According to r2SCAN+rVV10, the reaction InCl3(PMe3)* + PMe3(g) → InCl3(PMe3)2* at a top In atom (originally bonded to 5 O) on adsorbate-free In2O3(111) (bixbyite) (1.78 nm² surface cell) (remark: not checked against measurements; a state may be metastable) has an energy of reaction for ligand uptake of -0.95 eV. At the DFT-r2SCAN level, a Zn atom (with a share of the trapped electrons; neighbours O at 2.05, 2.07 and 2.13 Å; nearest metal Ga at 2.46 Å; 1.16 Å from the defect) at an O vacancy (charge 0; the missing O was bonded to 1 Ga and 3 Zn; nearest metals Zn at 1.2 Å, Ga at 1.9 Å, Zn at 2.3 Å, Zn at 2.6 Å and Zn at 3.6 Å) in amorphous indium gallium zinc oxide with an atomic ratio of In:Ga:Zn = 2:1:2 (remark: not checked against measurements; a learned potential made the glass; with the core hole its sign may differ) shows an initial-state ΔBE(Zn 1s) vs. the Zn mean in the defect-free film of 0.96 eV and an initial-state Zn 1s core-level shift (CLS) from the same atom's binding energy in the pristine structure of 1.19 eV. At the DFT-r2SCAN level, a free-standing 3.12 nm thick (001) film of WSi2 (#139) (24 atomic planes, both surfaces ending in Si 1.29 Å above the adjacent W plane as cut) (remark: not checked against measurements) shows an energy per atom relative to the bulk crystal at 0 K of 0.144 eV atom⁻¹ and an effective surface energy γ_eff at 0 K (excess energy per nominal area) of 2.68 J m⁻². At the rev-vdW-DF2 on r2SCAN+rVV10 geometries level, Sc single atom + 2 V_Se (adjacent, both top layer) in free-standing 1H-WSe2 monolayer (remark: the same calculation in r2SCAN+rVV10 missed its lab check) shows an adsorption energy at the most stable site, relative to the isolated atom (positive = bound) of 4.74 eV, a transition-state energy relative to the isolated atom, for passage through the sheet of -1.46 eV, an energy relative to an adatom on the pristine sheet at its deepest site of -3.25 eV and a transition-state energy for passing through the sheet, relative to an adatom on the pristine sheet of 0.02 eV. According to LAK on r2SCAN geometries, InAs (F-43m) with Ca on 3.12% of the In sites (5.6×10²⁰ cm⁻³) (periodic array of neutral dopants, at the undoped r2SCAN+rVV10 lattice, no spin-orbit coupling) (remark: not checked against measurements) has a depth of EF below the valence-band edge for rigid undoped-host bands with the same hole count of 0.176 eV and a N(EF) of the undoped host with rigid bands at the same hole concentration of 4.9e+21 per eV per cm³. According to harmonic transition-state theory on rev-vdW-DF2, the surface reaction CH3CH2I_ads → C2H5_ads + I_ads on Mo(110) with 10.7 × 10¹⁴ cm⁻² of preadsorbed CO (surface cell area 1.12 nm²) (remark: this method missed its lab check on clean surfaces' barriers) has a log10(kf/s⁻¹) at 200 °C of 3.0, a log10(kf/s⁻¹) at 300 °C of 4.7, a log10(kf/s⁻¹) at 400 °C of 6.0, a log₁₀(k_−1/s⁻¹), reverse step, per site with θ = 1 for each reacting adsorbate, T = 300 °C of -2.9 and a common logarithm of the reaction probability per surface collision from the gas phase at 300 °C, layer blocking not included of -8.9. According to rev-vdW-DF2, the reaction CH3C(CH2)NCCHN* → CH3C(CH)NCCHN* + H* on Co/Si-terminated CoSi2(110) has a carbon-hydrogen distance in the activated complex (bond being broken) of 1.70 Å, a transition-state imaginary-mode wavenumber with immobile slab atoms, sign dropped of 572 cm^-1, a net QTAIM charge on the adsorbate in the transition state of -2.65 e and a ZPE correction to the forward barrier of -0.12 eV. At the DFT-PBEsol level, a single Ta atom adsorbed on Ru(0001) at a biaxial strain of −1.5% (remark: the same calculation in r2SCAN+rVV10 missed its lab check on metal adatoms) shows an adatom binding energy relative to the free atom (negative = bound) of -8.499 eV. According to r2SCAN+rVV10, the band of the Zr-O stretch of O bonded to Mo and Zr (mixed with the antisymmetric Zr-O stretch of O bonded to Mo and three Zr; Mo-O stretch of O bonded to Mo and three Zr; one mode per cell) at the reacting site after the step O-H* + MoO2Cl2 → O-MoO2Cl* + HCl on hydroxylated (-111) surface of monoclinic ZrO2 with 4.5 bridging OH groups per nm² (cell area 1.3 nm²) (remark: the product may have lower forms) has a mean length of the bonds involved in the stretch of 2.243 Å and a longitudinal Cartesian force constant between the bonded atoms of 1.8 eV/Å². According to LAK ΔSCF on r2SCAN geometries, a Zn atom (neighbours O at 1.97, 1.98, 2.03 and 2.04 Å; nearest metal Zn at 3.03 Å) in amorphous In-Zn oxide (In:Zn = 2:1) (defect-free, quenched sample 7) (remark: not checked against measurements; a learned potential made the glass) has a Zn 2p binding energy relative to the average for zinc in the defect-free film of -0.01 eV. According to LAK with a full core hole on r2SCAN geometries, a hydroxyl's O at interstitial H (charge +1) in amorphous GaZnO_x (Ga/Zn = 1/2) (remark: such values missed their lab check; a learned potential made the glass; most sites include a lasting rearrangement of the glass) has a ⟨ΔE_centroid⟩ (O K-edge XAS, same atom with defect minus without, mean over 27 sites) of 0.86 eV, a lowest value over 27 sites of the oxygen K-edge X-ray absorption centroid shift, referenced to the same atom without the defect of 0.31 eV, a ΔE_centroid (O K-edge XAS, same atom with defect minus without, max over 27 sites) of 1.24 eV, an O K-edge NEXAFS centroid shift scatter (1σ, N = 27 sites) of 0.24 eV, a shift in the centre of gravity of the O K-edge absorption with respect to the same atom in the absence of the defect, mean across the 7 sites with 1 Ga and 1 Zn bonded neighbours of 0.91 eV and a shift in the centre of gravity of the O K-edge absorption with respect to the same atom in the absence of the defect, mean across the 6 sites with 1 Ga and 2 Zn bonded neighbours of 0.88 eV. According to r2SCAN-D4/SMD//B3LYP-D4, the acidic hydrolysis of Si(OH)3-OH at the Si-O bond by H3O⁺ in aqueous solution (6 additional explicit water molecules, 1 M etchant, associative mechanism) (remark: this method missed its lab check; the change with temperature is unreliable; probably too high, as the hydronium must stay beside the bond) has a lg(k/s⁻¹) per bond from Eyring theory at 80 °C and c(etchant) = 1 mol/L of 2.6 and a lg(k/s⁻¹) per bond from Eyring theory at 160 °C and c(etchant) = 1 mol/L of 2.6. At the r2SCAN+rVV10//rev-vdW-DF2 level, the reaction Al(N(CH3)2)2(iPr-amd)* → Al(N(CH3)2)(iPr-amd)* + N(CH3)2* on Al-terminated Ni2Al3(10-11) (iPr-amd: N,N'-diisopropylacetamidinate) (remark: the same calculation in rev-vdW-DF2 missed its lab check) shows an activation barrier relative to the adsorbed reactant of 0.49 eV and an Ea,app (from the gas-phase reactant) of -2.25 eV. According to DFT-r2SCAN, an extra Ag atom in amorphous In2O3 (charge +1, mean over cells) (remark: a learned potential made the glass) has a Q_Bader(Ag) at the saddle point of the migration path of 0.52 e, a transition-state total magnetic moment for migration of 0.0 μB, a closest-atom distance from Ag in the transition-state configuration for migration of 2.05 Å and an E_strain(TS) of the amorphous host, migration of 2.38 eV. At the r2SCAN + T-matrix and Boltzmann transport level, the point defect Cl_Sb in cubic AlSb (neutral, off-site Cl, vacancy–interstitial-like, defect concentration 1×10²⁰ cm⁻³) (remark: this method missed its lab check) shows a relative decrease in lattice thermal conductivity κL at 300 K of 74 % and a defect-induced thermal resistivity at 300 K of 44 m K/kW. According to ωB97M-V//ωB97X-D3(BJ), the gas-phase ligand exchange Rh(EtCp)(cod) + AlCl3 → Rh(cod)Cl + Al(EtCp)Cl2 (cod: 1,5-cyclooctadiene) (remark: not checked against measurements) has a heat of reaction ΔH at 298 K of 129.9 kJ mol⁻¹, a ΔrG(100 °C, 1 bar) of 118.0 kJ mol⁻¹, a ΔrG(200 °C, 1 bar) of 114.8 kJ mol⁻¹, a ΔrG(300 °C, 1 bar) of 111.5 kJ mol⁻¹ and a ΔrG(400 °C, 1 bar) of 108.3 kJ mol⁻¹.